Formula	Symmetry	System	Method	Result
Nb<sub>2</sub>Si<sub>3</sub>C<sub>5</sub>	R3m	+1% strain applied along the [0001] axis	revTPSS	N(E) within ~0.2 eV of E<sub>F</sub> 0.376 states/eV per atom
VMoS<sub>2</sub>Se<sub>2</sub>	P-6m2	(0001) in-plane biaxial strain of +0.75%	LDA	N(E) within ~0.2 eV of E<sub>F</sub> 0.460 states/eV per atom; degree of spin polarisation around E<sub>F</sub> -36.98 %; maximum atom-resolved spin moment 0.568 μ_B
AlFe<sub>3</sub>B	Pm-3m	-	MS2	N(E) within ~0.2 eV of E<sub>F</sub> 0.286 states/eV per atom; degree of spin polarisation around E<sub>F</sub> 26.19 %; maximum atom-resolved spin moment 0.835 μ_B
AlAuSe<sub>2</sub>	P3m1	-	GGA-PBEsol	N(E) within ~0.2 eV of E<sub>F</sub> 0.255 states/eV per atom; Fermi velocity averaged over the Fermi surface 2.472 10⁵ m/s